monoclinic Pt₃W (100) surface (C2/m) by DFT (r2SCAN) → surface energy 2.51 J m-2
trigonal Os₂WNb₅ (0001) surface (P3₁21) by DFT (r2SCAN) → surface energy 3.05 J m-2
MgAlBO4 (Pnma), (011) surface by DFT (r2SCAN) → surface energy 1.56 J m-2
trigonal Al₂₆Ni₉Li₁₂Si (11-20) surface (P-3m1), non-spin-polarized by r²SCAN+rVV10 → surface energy 1.10 J m-2
monoclinic PdCd₇Hg₈O₁₆ (10-2) surface (P2₁/c) by DFT (r2SCAN) → surface energy 0.50 J m-2
trigonal Ti₃B₈O₆N₈ (0001) surface (P3) by DFT (r2SCAN) → surface energy 0.04 J m-2
monoclinic SnMg₂SiP₄ (230) surface (Pc) by r²SCAN+rVV10 (remark: may be polar) → surface energy 0.99 J m-2
triclinic Be₈Zn₂Se₇S₃ (321) surface (P1) by r²SCAN+rVV10 → surface energy 0.70 J m-2